Within a mean-field microkinetic model on rev-vdW-DF2 (worse than guessing on published processes), thermal IrSi ALD on IrSi(011) (Si termination, b < a < c) with IrH(PF3)4 precursor followed by SiH3CH3 co-reactant (doses: 10 Pa for 2 s then 100 Pa for 10 s, with 5 s purges) (remark: this model missed its lab check; growth from the precursor alone may be false; no growth of IrSi, with solid C favoured; that may be false, as this functional puts deposition too far uphill) is found to have a net GPC (Si, 300 °C) of 0.0054 atoms/nm².